According to DD-r2SCAN, substitutional Pt on the Zn site (Pt_Zn) in wurtzite zinc monoxide (P6_3mc) (lowest-energy configuration for each charge state) (remark: the spin is unsure; not checked against measurements) has a lowest eigenvalue of the elastic dipole tensor in charge state 0 (positive for lattice expansion) of 1.2 eV, a middle principal value of the elastic dipole tensor P_ij at q = 0 (positive = expands the crystal) of 7.9 eV and a maximum eigenvalue of the elastic dipole tensor P_ij for q = 0 (positive = expansive) of 15.2 eV. At the r2SCAN+rVV10 level, vacancy-compensated La-doped Pca2₁ HfO2, La on 12.5% of cation sites and vacancies on 3.12% of O sites ((001)-oriented film at -2% biaxial strain, single Hf28La4O62 special quasirandom structure) (remark: the polar phase is strongly distorted) shows an average anion off-centering along the polar direction, relative to the fluorite sites of 0.223 Å.